Calculated properties

At the r2SCAN level, monoclinic intermetallic La<sub>4</sub>Ni<sub>3</sub>PdZn<sub>2</sub> [Cm] shows a longitudinal speed of sound in a polycrystal of 3.658 km/s, a transverse speed of sound in a polycrystal of 1.614 km/s and an elastic Debye temperature of 196.6 K. At the HSE06 level, triclinic NaLiMnI<sub>3</sub>Br [P1] shows a longitudinal speed of sound in a polycrystal of 1.824 km/s, a transverse speed of sound in a polycrystal of 0.907 km/s and an elastic Debye temperature of 88.43 K. According to PBEsol, monoclinic W<sub>6</sub>Si<sub>3</sub>CN<sub>2</sub> [P2] has a longitudinal speed of sound in a polycrystal of 5.464 km/s, a transverse speed of sound in a polycrystal of 2.648 km/s and an elastic Debye temperature of 379.1 K. According to PBEsol, FeCo2Pt5Ni2 [P2/m] has a longitudinal speed of sound in a polycrystal of 4.973 km/s, a transverse speed of sound in a polycrystal of 2.653 km/s and an elastic Debye temperature of 375.1 K.